Simulation summary

La₃Sc₂N₅ (C2/m), at 3 GPa; MACE-MPA-0+D3(BJ) (machine-learned potential); volume 14.9 Å³ per atom
Ti₃C₂F (P4̄m2); PBE; density of states within about 0.2 eV of the Fermi level 0.831 states/eV per atom
Al₅P₂As₂Sb (Imm2); PBEsol; lattice constant a 4.023 Å; lattice constant b 4.024 Å; lattice constant c 28.38 Å; density 3.385 g/cm³; mean distance to the nearest neighbour 2.444 Å
BaCaRuO₄ (I4mm); MACE-MPA-0 (machine-learned potential) (remark: without LO-TO splitting); highest zone-center phonon frequency 578 cm⁻¹